Calculated properties

| formula | space group | case | method | theoretical smallest direct gap [eV] |
|---|---|---|---|---|
| orthorhombic ZrSi2O6 | C222, No. 21 | -2.4% (001) biaxial strain | HSE06@PBE | 6.904 |